With r²SCAN, we obtain for an O atom (bonded to 3 In and 1 Zn; 3.28 Å from the defect) at interstitial H (charge -1; as a hydroxyl; nearest metals Zn at 2.3 Å, Zn at 2.6 Å, In at 2.7 Å, In at 2.7 Å and In at 3.0 Å) in a-InZnO (In:Zn = 5:1) (remark: such values missed their lab check; a learned potential made the glass; it may ionize in a larger cell; metals trap two of the electrons, and in HSE06 such forms are almost never as stable as charge +1; includes a lasting rearrangement of the glass; the sign means little, as η is near 1) a quadrupole coupling C_Q of ¹⁷O of 1.27 MHz and a field-gradient asymmetry η of 0.94.
With r²SCAN, we obtain for an O atom (bonded to 4 In; 2.79 Å from the defect) at interstitial H (charge -1; as a hydroxyl; nearest metals Ga at 2.4 Å, In at 2.6 Å, In at 2.7 Å, In at 2.8 Å and In at 2.9 Å) in a-InGaO (In:Ga = 3:1) (remark: such values missed their lab check; a learned potential made the glass; metals trap two of the electrons, and in HSE06 such forms are almost never as stable as charge +1; includes a lasting rearrangement of the glass) a quadrupole coupling C_Q of ¹⁷O of -2.22 MHz and a field-gradient asymmetry η of 0.47.
Calculations on an O atom (bonded to 2 In and 1 Zn; to 2 In and 2 Zn without the defect; 2.60 Å from the defect) at interstitial H (charge -1; as H on metal; nearest metals Zn at 1.6 Å, In at 2.0 Å, Zn at 2.4 Å, Zn at 2.6 Å and Zn at 3.2 Å) in amorphous mixed oxide of indium, gallium and zinc in the atomic proportions 5:1:6 with r²SCAN (remark: such values missed their lab check; a learned potential made the glass; usually not the lowest form at this charge; includes a lasting rearrangement of the glass) yield a quadrupole coupling C_Q of ¹⁷O of 3.96 MHz and a field-gradient asymmetry η of 0.83.
Calculations on an O atom (bonded to 1 In, 1 Ga and 2 Zn; 2.65 Å from the defect) at an O vacancy with one H 2.0 Å away (charge -1; as H on metal; the missing O was bonded to 1 In and 2 Ga; the metals nearest to the vacant site are Ga at 1.5 Å, In at 1.6 Å, Ga at 2.3 Å, Ga at 3.3 Å and Zn at 3.6 Å) in amorphous mixed oxide of indium, gallium and zinc in the atomic proportions 1:4:1 with r²SCAN (remark: such values missed their lab check; a learned potential made the glass; metals trap two of the electrons, and in HSE06 such forms are almost never as stable as charge +1) yield a quadrupole coupling C_Q of ¹⁷O of 2.29 MHz and a field-gradient asymmetry η of 0.54.